r²SCAN on HSE06 geometries predicts that a pair made of indium substituting for zinc and copper substituting for zinc (In<sub>Zn</sub>–Cu<sub>Zn</sub>) in wurtzite zinc oxide (charge +1, spin 1/2, about C1 symmetry, nucleus: Zn with 4 O at 1.94 to 2.00 Å, 3.34 Å from the atom with the most spin) (remark: the isotropic part lacks core polarization) has an a<sub>iso</sub>(⁶⁷Zn) of -2.87 MHz and a ⁶⁷Zn dipolar hyperfine coupling T (A∥ = a<sub>iso</sub> + 2T) of 0.27 MHz.

HSE06 predicts that a pair made of an indium vacancy defect and nitrogen substituting for oxygen (v<sub>In</sub>–N<sub>O</sub>) in InGaZnO<sub>4</sub> (IGZO) (P2/m, no. 10) (Ga and Zn ordered in rows, charge -1, spin 1/2, on the In site with 6 O at a mean 2.19 Å and the O site with 1 Ga and 3 In at a mean 2.15 Å, about C1 symmetry, nucleus: Zn with 4 O at 1.93 to 2.10 Å, 2.92 Å from the atom with the most spin) (remark: this charge is never the stable one; the isotropic part lacks core polarization) has an a<sub>iso</sub>(⁶⁷Zn) of -1.69 MHz and a ⁶⁷Zn dipolar hyperfine coupling T (A∥ = a<sub>iso</sub> + 2T) of 0.33 MHz.

r²SCAN on HSE06 geometries gives Nb on Sn's site next to Zn on Sn's site in rutile SnO2 (P42/mnm) (charge 0, spin 1/2, about Cs symmetry, nucleus: Zn with 5 O at 2.00 to 2.27 Å, part of the defect, 2.27 Å from the atom with the most spin) (remark: the isotropic part lacks core polarization) an a<sub>iso</sub>(⁶⁷Zn) of -5.93 MHz and a ⁶⁷Zn dipolar hyperfine coupling T (A∥ = a<sub>iso</sub> + 2T) of -0.18 MHz.